rev-vdW-DF2 gives SiH₃N(CH₃)₂/Si-terminated NiSi₂(111) with an Cl precoverage of 8.7 nm⁻² (lateral cell area: 1.15 nm²) (remark: the surface itself rearranges) a C–N bond distance in the adsorbate of 1.45 Å, a N–Si bond distance in the adsorbate of 1.74 Å and a max. Si-H bond length (adsorbate) of 1.50 Å.